formula & space group & system & method & formation energy [eV/atom] & experiment \\
\hline
rhombohedral Mg₅SiP₂ & No. 166 & - & r²SCAN & -0.54 & - \\
tetragonal SrCuFeO₃ & No. 129 & - & r2SCAN+U & -1.91 & - \\
rhombohedral MgFeHfVO₆ & No. 146 & - & r2SCAN+U & -2.79 & - \\
tetragonal ZnScN & No. 139 & - & r²SCAN & -1.17 & - \\
tetragonal MgCo₂O₃ & No. 139 & - & r2SCAN+U & -1.84 & - \\
hexagonal Sc₂Co₃Si & No. 194 & - & PBEsol & -0.67 & - \\
tetragonal ZrSn₂O₄ & No. 129 & - & r2SCAN+rVV10 & -2.40 & - \\
monoclinic BaYNiO₄ & No. 12 & - & r2SCAN+U & -2.67 & - \\
orthorhombic Sr₂Mo₂N₅ & No. 25 & - & r²SCAN & -0.89 & - \\
Cs7LiSi8 & Pa-3 & - & r²SCAN & -0.19 & - \\
triclinic NbWCo₂ & No. 2 & - & r²SCAN & -0.02 & - \\
FePO4 & I-4 & - & r2SCANh & -2.18 & FePO4 (phase not stated): formation enthalpy -299.6 kcal/mol, or -2.165 eV/atom (298 K) \\
orthorhombic Bi₂MgHfO₈ & No. 44 & - & r2SCAN+rVV10 & -2.00 & - \\
cubic RuO₄ & No. 217 & - & r²SCAN & -0.67 & RuO4 (phase not stated): formation enthalpy -239.3 kJ/mol \\
tetragonal FeAs & No. 139 & - & r2SCAN+rVV10 & 0.09 & FeAs (westerveldite, Pnma): formation enthalpy -43.51 kJ/mol (298.15 K) \\
Zr3MoN5 & P21/m & - & r²SCAN & -1.53 & - \\
triclinic Tl₂Te₃O₇ & No. 2 & - & r2SCAN+rVV10 & -1.08 & - \\
monoclinic TbTm₄OsTe₄ & No. 8 & - & r2SCAN+rVV10 & -1.25 & - \\
monoclinic Ge₂Se₅ & No. 13 & - & r2SCAN+rVV10 & -0.19 & - \\
rhombohedral Sc₂Sn₃N₄ & No. 160 & - & r2SCAN+rVV10 & -0.91 & - \\
hexagonal CuSe & - & spin polarisation off & r2SCAN+rVV10 & -0.17 & CuSe (P63/mmc): formation enthalpy -39.5 kJ/mol (298 K) \\
trigonal W₃Sn₂ & No. 164 & spin polarisation off & r²SCAN & 0.05 & - \\
monoclinic RbInGeCl₆ & No. 4 & - & r²SCAN & -1.43 & - \\
orthorhombic MnAl₂BO₆ & No. 62 & - & HSE06 & -2.68 & - \\
trigonal Ni₂Pd₅Cu₄Au & No. 164 & - & r²SCAN & -0.07 & - \\
orthorhombic SrInSbO₅ & No. 19 & spin polarisation off & r²SCAN & -2.14 & - \\
trigonal Li₂Si & No. 152 & spin polarisation off & r²SCAN & -0.06 & - \\
monoclinic MgMoO₃ & No. 9 & - & r2SCAN+U & -2.39 & - \\
rhombohedral CaMgCu₂As₂ & No. 166 & - & r²SCAN & -0.70 & - \\
orthorhombic BaZn₄O₅ & No. 31 & - & r²SCAN & -1.85 & - \\
cubic W₄H₃ & No. 220 & - & r²SCAN & 0.39 & - \\
orthorhombic AlTiTaN₄ & No. 74 & - & r²SCAN & -1.43 & - \\